Calculations on Zn11MgSc (C2/m) with r²SCAN yield an orbital-resolved DOS at E_F for Sc 3d (eV⁻¹ per Sc atom) of 0.72 and an orbital-resolved DOS at E_F for Zn 3d (eV⁻¹ per Zn atom) of 0.005.
With r2SCAN+rVV10, we obtain for C18H12MnN2O4 (P-1) a number of electrons in occupied 2p states per N atom of 3.2, an occupied N 2p band center relative to the valence band maximum of -5.25 eV, a number of electrons in occupied 1s states per H atom of 0.6, an occupied H 1s band center relative to the valence band maximum of -7.08 eV, a number of electrons in occupied 3d states per Mn atom of 5.2 and an occupied Mn 3d band center relative to the valence band maximum of -1.88 eV.
Calculations on AlNSBr3 (P21/c) with r2SCAN+rVV10 yield a minimum nitrogen–sulfur bond distance d_min of 1.66 Å, a minimum aluminum–nitrogen bond distance d_min of 1.94 Å and a minimum aluminum–bromine bond distance d_min of 2.26 Å.
With r²SCAN, we obtain for Al4Ca3Si6 (P-3m1) an Im ε_inter at ħω = 0.5 eV of 4.3, an Im ε_inter at ħω = 0.75 eV of 4.8, an Im ε_inter at ħω = 1 eV of 8.1, an Im ε_inter at ħω = 1.25 eV of 6.3, an Im ε_inter at ħω = 1.5 eV of 6.8 and an Im ε_inter at ħω = 2 eV of 11.